First-principles data

1. SrP(101̄0)/MoSe₂(0001) stack: r2SCAN+rVV10 with HSE06 band edges valence offset (film less substrate) 0.520 eV, conduction offset (film less substrate) 0.255 eV
2. ScAlN₂(010) [wurtzite (10-10)]/SiC₂N₄(110) stack, coincidence cell 2: r2SCAN+rVV10 with HSE06 band edges valence offset (film less substrate) 1.08 eV, conduction offset (film less substrate) -0.277 eV
3. BAs(110)/SiO₂(001) (I4̄2d) stack: r2SCAN+rVV10 with HSE06 band edges valence offset (film less substrate) 4.52 eV, conduction offset (film less substrate) -1.56 eV
4. CuAlSe₂(110)/K₂O(110) stack: r2SCAN+rVV10 with HSE06 band edges valence offset (film less substrate) 0.421 eV, conduction offset (film less substrate) -0.485 eV
5. P-3m1 PtS2(0001) on Cmcm CaSO4(100): r2SCAN+rVV10 with HSE06 band edges valence offset (film less substrate) 2.92 eV, conduction offset (film less substrate) -4.10 eV
6. CaGa₄O₇(201̄)/WSe₂(0001) stack: r2SCAN+rVV10 with HSE06 band edges valence offset (film less substrate) -1.84 eV, conduction offset (film less substrate) 1.23 eV
7. CsF(100)/SnO₂(110) stack, coincidence cell 2: r2SCAN+rVV10 with HSE06 band edges valence offset (film less substrate) 0.632 eV, conduction offset (film less substrate) 5.12 eV
8. AlP(110)/TlBr(110) stack, coincidence cell 2: r2SCAN+rVV10 with HSE06 band edges valence offset (film less substrate) 0.561 eV, conduction offset (film less substrate) 0.976 eV
9. LaOS(201)/TiO₂(100) (P4₂/mnm) stack: r2SCAN+rVV10 with HSE06 band edges valence offset (film less substrate) 2.06 eV, conduction offset (film less substrate) 1.20 eV
10. SrBr₂(001)/SiO₂(001) (P4₁2₁2) stack: r2SCAN+rVV10 with HSE06 band edges valence offset (film less substrate) 1.88 eV, conduction offset (film less substrate) -0.166 eV
11. tetragonal ZrO₂(001)/Ge(100) stack: r2SCAN+rVV10 with HSE06 band edges valence offset (film less substrate) -4.45 eV, conduction offset (film less substrate) 0.569 eV [measured: the interface of Ge with ZrO2: valence band offset = 3.36 eV (Ge's edge is the higher, film, oxide grown by PLD, XPS), conduction band offset = 1.79 eV (ZrO2's edge is the higher, PLD film, XPS)]
12. Cmc21 K2S3(110) on Fddd RuAl2(111): r2SCAN+rVV10 with HSE06 band edges valence offset (film less substrate) -0.946 eV, conduction offset (film less substrate) 0.828 eV
13. P42/mnm SnO2(100) on Fd-3m Si(111), fit 3: r2SCAN+rVV10 with HSE06 band edges valence offset (film less substrate) -2.75 eV, conduction offset (film less substrate) -1.01 eV
14. CsH(111)/CaF₂(111) stack: r2SCAN+rVV10 with HSE06 band edges valence offset (film less substrate) 7.45 eV, conduction offset (film less substrate) 1.17 eV
15. AlSb(110)/ZnTe(110) stack: r2SCAN+rVV10 with HSE06 band edges valence offset (film less substrate) 0.470 eV, conduction offset (film less substrate) -0.00960 eV
16. RbLuSe₂(112̄0)/GaAs(110) stack, coincidence cell 3: r2SCAN+rVV10 with HSE06 band edges valence offset (film less substrate) -0.702 eV, conduction offset (film less substrate) 0.647 eV
17. LaOBr(001)/CuCrO₂(11̄02) stack: r2SCAN+rVV10 with HSE06 band edges valence offset (film less substrate) -2.35 eV, conduction offset (film less substrate) -0.586 eV
18. Ca₃Ti₂O₇(100)/tetragonal ZrO₂(100) stack: r2SCAN+rVV10 with HSE06 band edges valence offset (film less substrate) -0.183 eV, conduction offset (film less substrate) -1.84 eV
19. SnO(001)/BP(110) stack: r2SCAN+rVV10 with HSE06 band edges valence offset (film less substrate) 0.190 eV, conduction offset (film less substrate) -1.52 eV
20. Mg₂GeO₄(111)/CrCl₃(0001) stack: r2SCAN+rVV10 with HSE06 band edges valence offset (film less substrate) 1.58 eV, conduction offset (film less substrate) 2.92 eV
21. BaO(100)/P(010) stack: r2SCAN+rVV10 with HSE06 band edges valence offset (film less substrate) -0.539 eV, conduction offset (film less substrate) 2.30 eV
22. BaO₂(001)/Cu₂ZnSnS₄(001) stack, coincidence cell 2: r2SCAN+rVV10 with HSE06 band edges valence offset (film less substrate) -1.35 eV, conduction offset (film less substrate) 1.17 eV
23. Sc₂Se₃(001)/BP(110) stack: r2SCAN+rVV10 with HSE06 band edges valence offset (film less substrate) -0.126 eV, conduction offset (film less substrate) -0.828 eV
24. AgAlS₂(110)/Ta₃N₅(001) stack: r2SCAN+rVV10 with HSE06 band edges valence offset (film less substrate) 0.375 eV, conduction offset (film less substrate) 1.33 eV
25. AgGaTe₂(101)/CaSO₄(001) stack, coincidence cell 2: r2SCAN+rVV10 with HSE06 band edges valence offset (film less substrate) 3.50 eV, conduction offset (film less substrate) -3.66 eV
26. SrS(100)/YF₃(010) stack: r2SCAN+rVV10 with HSE06 band edges valence offset (film less substrate) 5.52 eV, conduction offset (film less substrate) -1.38 eV
27. Bi₂GeTe₄(0001)/As₂Te₃(001) stack, coincidence cell 2: r2SCAN+rVV10 with HSE06 band edges valence offset (film less substrate) -0.355 eV, conduction offset (film less substrate) -0.676 eV
28. KMgF₃(100)/SrTiO₃(100) stack, coincidence cell 3: r2SCAN+rVV10 with HSE06 band edges valence offset (film less substrate) -2.36 eV, conduction offset (film less substrate) 4.10 eV
29. hexagonal GaN(101̄0)/cubic HfO₂(111) stack: r2SCAN+rVV10 with HSE06 band edges valence offset (film less substrate) 1.48 eV, conduction offset (film less substrate) -0.752 eV [measured: the interface of GaN with HfO2: valence band offset = 0.5 eV (GaN's edge is the higher, ALD film, XPS), conduction band offset = 1 eV (HfO2's edge is the higher, plasma-enhanced ALD film, in situ XPS/UPS)]
30. AgCoO₂(101̄2)/CuInSe₂(101) stack: r2SCAN+rVV10 with HSE06 band edges valence offset (film less substrate) -1.16 eV, conduction offset (film less substrate) 0.898 eV
31. CaZrO₃(010)/cubic ZnS(110) stack: r2SCAN+rVV10 with HSE06 band edges valence offset (film less substrate) -1.73 eV, conduction offset (film less substrate) 0.495 eV
32. InGaAs₂(100) [zincblende (110)]/ZrSe₂(0001) stack: r2SCAN+rVV10 with HSE06 band edges valence offset (film less substrate) 0.607 eV, conduction offset (film less substrate) 0.321 eV